DFT results

Formula, Case, Theory, Remark, net Bader charge of the adsorbate [e], Work-function difference between the surface with and without the adsorbate [eV], Wavenumber of the stiffest harmonic adsorbate mode [cm-1]
"COOH on the Ru(0001) surface at a 2,3-dimethyl-1,3-butadiene precoverage of 1.3 molecules nm⁻²", "1.59 nm² cell, dmbd: 2,3-dimethylbutadiene", rev-vdW-DF2, -, -0.48, 0.09, 3521
CH₃OH adsorbed on CO-precovered Mo(321) with 9.0 CO per nm², 1.11 nm² surface supercell, rev-vdW-DF2, the layer has a lower arrangement that the search missed; the search may have missed a lower arrangement of the layer, 0.09, -0.60, 3092